First-principles data

reaction Ag(PH3)(g) + e⁻ → Ag⁺(g) + PH3(g) + 2e⁻; CCSD(T)//ωB97X-D3(BJ) (remark: not checked against measurements); Eth (thermochemical, 0 K): 7.74 eV
Si dangling bond (backed by two Ge and one O) with B in place of the Si near the interface of HfO2/SiO2 on Si0.75Ge0.25(001) strained to Si, 0.4 Å into Si0.75Ge0.25 from interface 4, the lower-side (001) Si0.75Ge0.25–SiO2 interface; DFT-HSE06 (remark: one site in one model); integrated spin density in charge state 0: 0.00 μ_B; nearest-neighbour distance of the B atom (B–O), q = 0: 1.334 Å; q_IAO(B), charge state 0: 0.08 e
carbon (space group Fd-3m), pure shear stress on the (001) plane in the [110] direction; RPBE (remark: not checked against measurements; in r2SCAN an instability sets in before the peak); γ_eng at τ_peak: 21 %
HCl(ads) on bare monoclinic-phase HfO2(-111), coverage 0.76 per nm², reacted: split into Cl (on Hf) and H (on O), 1 Cl-H bond opened; r2SCAN+rVV10; nonlocal dispersion component of E_ads: -0.23 eV
the gas-phase dissociative electron attachment e⁻ + SiH3(NHtBu) → SiH3 + NHtBu⁻; PBE0-D3(BJ)//ωB97X-D3(BJ) (remark: not checked against measurements); Eth (thermochemical, 0 K): 3.30 eV
RhCl(CO)2 adsorbed on NH-precovered Rh(111) with 4.0 NH per nm², cell cross-section 1.01 nm^2; rev-vdW-DF2 (remark: this method missed its lab check on clean surfaces); surface binding energy of the adsorbate, Eb (negative if bound): -3.44 eV; adsorption energy difference from the bare surface (positive if weaker): 0.13 eV
aqueous cleavage of the Si-O bond of Si(OH)3-OPO(OH)2 (a cluster model of phosphosilicate glass) by water (helped by H3PO4), 3 added explicit waters, c(etchant) = 1 mol/L, along the associative path; r2SCAN-D4/SMD//B3LYP-D4 (remark: this method missed its lab check; the change with temperature is unreliable); log10 of the Eyring rate constant per bond (s⁻¹) at 80 °C and 1 M etchant: 5.3; log10 of the Eyring rate constant per bond (s⁻¹) at 160 °C and 1 M etchant: 6.1
InGaZnO4 (amorphous, quench rate = 270 K/ps), In atom (bonded to 5 O; 2.72 Å from the defect) at interstitial H (charge -1; as H on metal; nearest metals Zn at 1.6 Å, Zn at 1.8 Å, In at 2.7 Å, Zn at 3.2 Å and Zn at 3.6 Å); HSE06 on r2SCAN geometries (remark: such values missed their lab check, which had only other elements; a learned potential made the glass; the structure isn't a minimum in HSE06; usually not the lowest form at this charge); ¹¹⁵In NQCC (C_Q): 195 MHz
CpH adsorbed on Si-terminated NbSi2(10-12); detailed balance with unit sticking on r2SCAN+rVV10//rev-vdW-DF2 (remark: the same calculation in rev-vdW-DF2 missed its lab check on binding energies); log10 k_des(200 °C) in s⁻¹: 1.9; log10 k_des(300 °C) in s⁻¹: 4.7; log10 k_des(400 °C) in s⁻¹: 6.7
F on O's site in amorphous In-Ga-Zn oxide (In:Ga:Zn = 1:2:1), at an O site originally bonded to Ga at 1.83 Å, In at 2.06 Å, Zn at 2.19 Å, Fermi level at the conduction band minimum, against ½F2 and ½O2; HSE06 (relaxed in HSE06) (remark: a learned potential made the glass; not checked against measurements; one site in one model; may include the glass's own relaxation; includes a lasting rearrangement of the glass); ΔEf (charge -1): 0.08 eV
ruthenium–thallium neutral-atom pair in isolation, lowest-energy state found, with respect to the isolated atoms; scalar-relativistic MP2 (remark: not checked against measurements; lacks spin-orbit coupling, which matters here); V(r = 1.1 Å): 185.8 eV; V(r = 1.2 Å): 121.8 eV; V(r = 1.3 Å): 80.03 eV; V(r = 1.4 Å): 52.21 eV; V(r = 2 Å): 1.715 eV; V(r = 2.2 Å): -1.141 eV
H3O⁺-promoted acid hydrolysis of the Si-F bond of the halogen-etched Si model cluster SiH2(SiH3)-F in water, 3 added explicit waters, c(etchant) = 1 mol/L, along the associative path; DLPNO-CCSD(T)/CBS//B3LYP-D4 plus ωB97M-V/SMD solvation (remark: this method missed its lab check; no saddle was found, so a constrained structure stands in for it; probably too high, as the hydronium must stay beside the bond); ΔG_TS1 relative to the sum of the isolated reactants (Si–O bond making, T = 25 °C): 57.2 kJ mol⁻¹
gas-phase dissociative ionization e⁻ + BMe2 → BMe⁺ + CH3 + 2 e⁻; ωB97M-V//ωB97X-D3(BJ) (remark: not checked against measurements); Eth (thermochemical, 0 K): 11.91 eV
amorphous In-Ga-Zn oxide (In:Ga:Zn = 4:2:3), O atom (bonded to 3 In; 2.61 Å from the defect) at an O vacancy holding two H (charge +2; as one H on metal and a hydroxyl; the missing O was bonded to 2 In and 2 Ga; nearest metals Ga at 1.8 Å, Ga at 2.2 Å, In at 2.4 Å, In at 2.5 Å and Zn at 3.5 Å); DFT-r2SCAN (remark: not checked against measurements; a learned potential made the glass; without the cell's charged background, about 0.2 eV higher per unit of positive charge; with the core hole its sign may differ); O 1s XPS binding energy shift (initial-state approximation) referenced to the mean of all O sites in the defect-free film: 0.00 eV; initial-state O 1s core-level binding energy shift relative to the same atom in the defect-free structure: 0.08 eV
SiH2Cl + SiCl4 abstraction channel of the gas-phase SiH2Cl2 + SiCl3 reaction; PW6B95-D3(BJ)//ωB97X-D3(BJ) (remark: the same calculation in ωB97M-V missed its lab check on activation energies); activation enthalpy at 298 K relative to the separated reactants on the doublet surface: 65.0 kJ mol⁻¹
cyclo-C(CH2CH3)CH2CH2CH2CH_ads at the Ru(0001) surface; r2SCAN+rVV10//rev-vdW-DF2 (remark: the same calculation in rev-vdW-DF2 missed its lab check on binding energies); adsorption free energy in the harmonic approximation at 200 °C and 10 Pa: -0.65 eV; adsorption free energy in the harmonic approximation at 300 °C and 10 Pa: -0.37 eV; adsorption free energy in the harmonic approximation at 400 °C and 10 Pa: -0.09 eV
Ti grown pseudomorphically on Rh(111), 2-ML overlayer; r2SCAN+rVV10 (remark: the slab's magnetism may be an artefact); Φ: 4.49 eV; closest film–substrate contact to Rh, first film layer: 2.64 Å; absolute Hirshfeld spin moment per atom of the top layer: 0.98 μ_B; top-layer d-band center, εd − EF: 1.40 eV
TS2 for cleavage of the Si–N bond of SiF3–NHSiH3 (silicon nitride cluster model) by aqueous NH3, 3 further explicit waters, etchant at 1 mol/L, associative path; at this point: H transfer; ωB97M-V/SMD//B3LYP-D4; Wiberg bond order (WBO) of the silicon–nitrogen bond to the leaving group: 0.59; intrinsic atomic orbital partial charge on the central silicon atom: 1.98 e; IAO partial charge of the leaving nitrogen atom: -1.05 e
the gas-phase dissociative ionization e⁻ + Mo(NtBu)H2 → Mo(NtBu)H⁺ + H + 2 e⁻; B2GP-PLYP-D3(BJ)//ωB97X-D3(BJ) (remark: not checked against measurements; spin-contaminated); Eth (thermochemical, 0 K): 9.25 eV
gas-phase reaction Ti(OEt)4 + H2S → Ti(OEt)3(SH) + EtOH; transition-state theory on ωB97M(2)//PBE0-D3(BJ) (remark: not checked against measurements; the saddle lies below the separated products; the barrier from the reactants' complex may be much higher); log10 of the pseudo-first-order rate constant in s⁻¹ at 100 Pa of co-reactant and 200 °C: -1.6; log10 of the pseudo-first-order rate constant in s⁻¹ at 100 Pa of co-reactant and 300 °C: -1.0; log10 of the pseudo-first-order rate constant in s⁻¹ at 100 Pa of co-reactant and 400 °C: -0.6
2H-WS2 (P63/mmc) with Nb on 2% of the W sites (3.7×10²⁰ cm⁻³), bulk layered crystal, periodic array of neutral dopants, at the undoped r2SCAN+rVV10 lattice, no spin-orbit coupling; LAK on r2SCAN+rVV10 geometries (remark: the same calculation in HSE06 missed its lab check); calculated ΔEg on doping (host-like band edges): -0.028 eV
a-SiO2 with a surface OH coverage of 4.1 per nm², reaction C4H11O3Si* + H* → Si(nBu)(OH)3 at a full inhibitor layer of butyltrihydroxysilane (bound by Si(nBu)(OH)3 + H* → SiC4H11O2* + H2O; 2.8 per nm²), simulation cell cross-section 1.45 nm²; r2SCAN+rVV10 (remark: one patch of a glass that a learned potential made; the saddle covers only part of the step; the slab has a lower form); Bader charge on the reacting Si atom in the transition state: 3.34 e; Bader charge on the reacting H atom in the transition state: 0.61 e
acetic acid adsorbed on bare CoSi2(111), ending in a Si-Co-Si trilayer, molecular adsorption, coverage 0.91 nm⁻²; r2SCAN+rVV10 (remark: not checked against measurements; at best metastable, as a reacted form is lower in r2SCAN+rVV10); adsorption energy, negative when adsorption is favourable: -1.04 eV
In4AsP3 (space group P-43m), N interstitial (N_i), ordered compound, μi set to the pure elements; r2SCAN+rVV10 with HSE06 band edges (remark: a lower state may be missing; not checked against measurements); E_form (EF at midgap): 2.20 eV; q minimizing the formation energy E_f(q) at EF = Eg/2 above the VBM: 0.00 e